Within HSE06+D3, C12H12Se4 [C2/m] (at 4.5 GPa) is found to have a calculated energy band gap of 1.98 eV.
A 2D sheet of antimony selenide (Sb2Se3) was studied in HSE06@PBE, where its calculated energy band gap equals 1.28 eV.